First-principles data

[transition-state theory on HSE06-D3(BJ)//r2SCAN+rVV10] methylated amorphous SiO2 (a model of SiOCH), with 2.8 Si-CH3 and 1.4 OH per nm², carrying the product of O-H* + RuCp2 → O-Ru(C5H5)* + CpH, reaction Ru(C5H5)* + H2 → RuH* + CpH, 1.45 nm² supercell, gas pressure 10 Pa (remark: not checked against measurements; a lower path may exist; a spin crossing wasn't calculated; its electronic state is in doubt; one patch of a glass that a learned potential made; the slab may have a lower form; with estimated vibrations): Arrhenius activation energy of the reaction from the adsorbed state (250 °C) = 1.56 eV, log10 of the rate constant of the reaction from the adsorbed state in s⁻¹ (250 °C) = -1.9, log10 of the reverse rate constant in s⁻¹ (250 °C) = 3.1, log10 of the forward rate per site in s⁻¹, ignoring the reverse reaction (250 °C) = -8.1
[transition-state theory on ωB97M-V//r2SCAN+rVV10] amorphous Si3N4 with 4.3 F and 4.3 NH per nm², reaction N-H* + HfCl4 → N-HfCl3* + HCl, 1.16 nm² cell, gas at 10 Pa (remark: r2SCAN+rVV10 missed its lab check on sticking probabilities; its edge-sharing tetrahedra may be unusually reactive; one patch of a glass that a learned potential made; the slab has a lower form; with estimated vibrations): Arrhenius activation energy of the reaction from the adsorbed state (250 °C) = 1.22 eV, log10 of the rate constant of the reaction from the adsorbed state in s⁻¹ (250 °C) = 1.4, log10 of the reverse rate constant in s⁻¹ (250 °C) = 9.5, log10 of the reaction probability per collision (250 °C) = -6.2